At the LAK ΔSCF on r²SCAN geometries level, an O atom (neighbours Zn at 1.96 Å (which has 3 O), In at 2.09 Å (5 O), In at 2.12 Å (5 O); 3.19 Å from the defect) at interstitial H (charge -1; as H on metal; nearest metals Zn at 1.6 Å, Zn at 1.7 Å, Ga at 3.7 Å, In at 3.8 Å and Zn at 3.9 Å) in amorphous InGaZnO4 of low density (4.75 g/cm³) (remark: not checked against measurements; a learned potential made the glass; usually not the lowest form at this charge; includes a lasting rearrangement of the glass; without the cell's charged background, about 0.2 eV higher per unit of positive charge) shows an O 1s XPS binding energy shift vs. the mean over O atoms in the defect-free film of -0.95 eV.